DFT results

At the the filling of voids (a learned potential's choice of filling) level, rhombohedral GdV(BO<sub>3</sub>)<sub>2</sub> in R-3 (element: Li) shows a number of Li atoms inserted per formula unit of 1.
According to r²SCAN, Ti2MoB6 in P6/mmm has a crystallographic density D<sub>x</sub> of 5.55 g/cm³, a decomposition energy (negative if stable) of 32 meV/atom, a cohesion energy of 6.65 eV atom⁻¹ and a density of states at the Fermi level of 0.30 per eV per atom.
According to r²SCAN, EuIr2GeAs in I4mm has a largest site-resolved magnetic moment of 6.79 μ_B, a μ<sub>0M</sub> of 0.00 T, a magnitude of the spin polarisation of the Fermi-level density of states of 0.0 % and an energy of the lowest non-ferromagnetic order relative to the ferromagnetic state of -12 meV per magnetic atom.
At the r²SCAN level, orthorhombic zirconium phosphide Zr<sub>3</sub>P in Pnma shows a calculated band-gap energy of 0.00 eV.
At the r²SCAN+rVV10 level, monoclinic TaO<sub>2</sub>F in Pc shows a ΔH<sub>f</sub> of -3.17 eV atom⁻¹.
At the r²SCAN+U level, rhombohedral yttrium nickel oxide YNiO<sub>3</sub> in R-3 shows a ΔH<sub>f</sub> of -2.46 eV atom⁻¹.
According to GGA-PBE, Heusler GdAg<sub>2</sub>In has a calculated band-gap energy of 0.00 eV.
According to r²SCAN+rVV10, tetragonal ordered Ba<sub>0.5</sub>Ca<sub>0.5</sub>Be<sub>2</sub>N<sub>2</sub> in P4/mcc has a ΔH<sub>f</sub> of -1.21 eV atom⁻¹.
At the r²SCAN level, rhombohedral Ag<sub>3</sub>SbS<sub>3</sub> in R3 shows a ΔH<sub>f</sub> of -0.17 eV atom⁻¹. Measurements on Ag3SbS3 (R3c) find a formation enthalpy of -141 kJ/mol (298 K, EMF).
At the PBEsol+DMFT at 600 K, paramagnetic level, monoclinic Li<sub>3</sub>Cr<sub>3</sub>SiO<sub>8</sub> in P2/m shows a maximum DMFT instantaneous local moment √⟨m_z²⟩ of 3.06 μ_B, a largest long-lived local moment along one axis in paramagnetic DMFT of 2.9 μ_B and a calculated energy gap of the paramagnetic state from dynamical mean-field theory of 2.8 eV.
At the r²SCAN+D4 level, C5H3N2Cl5 in P1 shows a crystallographic density D<sub>x</sub> of 1.89 g/cm³.
At the r²SCAN level, tetragonal zinc iron sulfide ZnFe<sub>2</sub>S<sub>4</sub> in I-4 shows a ΔH<sub>f</sub> of -0.62 eV atom⁻¹.
At the r²SCAN+U level, rhombohedral manganese scandium oxide MnScO<sub>3</sub> in R3 shows a magnetic moment of 0.20 μB/atom.
According to r²SCAN+rVV10, CuS2Cl6 in P-1 has a crystallographic density D<sub>x</sub> of 2.65 g/cm³, a decomposition energy (negative if stable) of 27 meV/atom and a cohesion energy of 2.47 eV atom⁻¹.
At the r²SCAN level, monoclinic magnesium phosphide MgP<sub>4</sub> in C2/c shows a ΔH<sub>f</sub> of -0.40 eV atom⁻¹.
According to r²SCAN, monoclinic BaAl<sub>2</sub>O(BO<sub>3</sub>)<sub>2</sub> in Cm has a rigidity modulus of 27 GPa and a tensile modulus of 70 GPa.
At the r²SCAN+D3 level, brucite (Mg(OH)<sub>2</sub>) shows a magnetic moment of 0.00 μB/atom.
At the r²SCAN level, Rb2Ag7 in P-3m1 shows an average volume per atom of 23.6 Å^3/atom.
At the r²SCAN level, monoclinic scandium iron silicide Sc<sub>2</sub>FeSi<sub>2</sub> in C2/m (spin-unpolarized) shows a rigidity modulus of 83.2 GPa and a tensile modulus of 205 GPa.
At the r²SCAN level, hexagonal iron nickel phosphide FeNiP in P-62m shows a crystallographic density D<sub>x</sub> of 7.37 g/cm³, a decomposition energy (negative if stable) of 52 meV/atom, a cohesion energy of 4.62 eV atom⁻¹ and a density of states at the Fermi level of 0.16 per eV per atom.
According to HSE, TlFeS2 in Ima2 has a ΔH<sub>f</sub> of -0.57 eV atom⁻¹.
At the r²SCAN level, Sr2Fe3O8 in P-1 shows a calculated band-gap energy of 0.76 eV.
At the r²SCAN+U level, La2CoRuO6 in P21/c shows an average volume per atom of 12.5 Å^3/atom.
According to r²SCAN+rVV10, rhombohedral thallium lutetium selenide TlLuSe<sub>2</sub> in R-3m has a ΔH<sub>f</sub> of -1.53 eV atom⁻¹.